## manganese antimony telluride [R-3m, No. 166]
r2SCAN meta-GGA results
calculated E_g: 0.69 eV

## Ni2Sc2Ge [Immm, No. 71]
r2SCAN meta-GGA results
formation energy: -0.66 eV atom⁻¹